Simulation summary

compound, symmetry, system, theory, remark, work function [eV]
(1 1 0)-oriented MgNb2Ir3 surface, P4/mmm, 4.1 Å film, r2SCAN+SOC, -, 4.28
CoPTe, P21/c, "(001) surface, 11.5 Å film", r²SCAN, -, 4.76
(1 0 0)-oriented Ir8In surface, I4/mmm, 8.2 Å film, HSE06, -, 4.67
(0 1 0)-oriented InAuNiSn surface, C2/m, 6.2 Å film, HSE06, -, 4.43
(1 1 0)-oriented La5CS4 surface, I4/m, 19.3 Å film, optB88-vdW, -, 2.69
W2PtPd3, -, "thin film exposing the (110) face, about 9 Å thick (on the ordered crystal's own axes), with Ag for the outermost Pd", OFR2, -, 4.89
(10-10)-oriented MgPdGa surface, P-62m, 8.5 Å film, PBEsol, -, 4.27
(1 1 0)-oriented Ru2GeSn surface, P4/mmm, 6.5 Å film, optB88-vdW, -, 4.77
(11-20)-oriented ScCo2ZnGe2 surface, P-3m1, 4.0 Å film, r²SCAN, -, 4.52
Pt5In, -, "(010) film, about 12 Å thick, with Ag for the outermost Pt", HISS, doubtful, 4.04
FeIr4Zn, -, "thin film exposing the (110) face, about 8 Å thick, with Co for the outermost Fe", PBEsol, -, 5.31
BaNiO2, -, "thin film exposing the (100) face, about 14 Å thick", PBEsol, -, 3.27
(1 0 0)-oriented Y2HfGa2 surface, P4/mbm, 10.9 Å film, r²SCAN, -, 3.11
Co2ZnSn4, R-3m, "(10-11) surface, 3.6 Å film", optPBE-vdW, -, 4.45
MgYRh, P-62m, "(10-10) surface, 12.5 Å film", r2SCAN+SOC, -, 2.99
(1 0 0)-oriented PtAg2 surface, P2/m, 13.9 Å film, PBEsol, -, 4.94
(1 0 1)-oriented HfTi2Al4 surface, I4/mmm, 8.3 Å film, PBEsol, -, 4.42
(1 0 0)-oriented Hf2Si surface, I4/mcm, 6.5 Å film, LDA, -, 2.68
Ta3Ag2, I4/mmm, "(110) surface, 7.1 Å film", r²SCAN, -, 4.56
(0 0 1)-oriented Rb2CrCl4 surface, I4/mmm, 7.9 Å film, PBEsol, -, 2.59
(10-11)-oriented ScFe6Ge6 surface, P6/mmm, 11.3 Å film, r²SCAN, not the ground state, 4.55
(1 0 0)-oriented HfGaAl surface, P4/nmm, 5.8 Å film, LDA, -, 4.34
(1 0 0)-oriented BaInP surface, Pnma, 15.2 Å film, optB88-vdW, -, 3.29
(0 1 0)-oriented Zr5In surface, Cmmm, 13.6 Å film, PBEsol, -, 4.01